First-principles data

Compound  Space group  System  Theory  Cell volume per atom [Å3/atom]
ordered Sb2S0.5Se2.5  C2/m  biaxially strained by -2.4% in the (001) plane  PBEsol  27